First-principles data

Task: estimate the MS0 result for PbGe$_3$C$_2$ (P3m1, trigonal) ((11$\bar{2}$0)-plane biaxial strain: -0.75%).
Answer: density of states within about 0.2 eV of the Fermi level 0.104 states/eV per atom, energy relative to the unstrained cell 1.415 meV/atom and mean in-plane stress, positive in tension -1.638 GPa

Q: What does DFT-PBEsol give for Zr2ZnAl (P4/mmm)?
A: The density of states within about 0.2 eV of the Fermi level is 0.810 states/eV per atom, the mean Fermi velocity is 3.379 10⁵ m/s, the shear modulus (Hill average) is 46.03 GPa, the Young's modulus (Hill average) is 121.3 GPa, the elastic constant C11 is 139.2 GPa and the elastic constant C12 is 100.7 GPa.